r²SCAN gives Sc2CuAuSn2 (Pm) a density of states at the Fermi energy including spin-orbit interaction of 0.10 per eV per atom.

r²SCAN predicts that Mn<sub>2</sub>Cu<sub>3</sub>Sb<sub>4</sub> (P6<sub>3</sub>/mmc) has a density of states at the Fermi energy including spin-orbit interaction of 0.27 per eV per atom.

r²SCAN predicts that Ta<sub>2</sub>Mn<sub>3</sub>Ir (R-3m) has a density of states at the Fermi energy including spin-orbit interaction of 0.84 per eV per atom and an atomisation energy per atom including spin-orbit effects of 5.50 eV/atom.

r²SCAN gives PdAuGa3 (Immm) a density of states at the Fermi energy including spin-orbit interaction of 0.29 per eV per atom.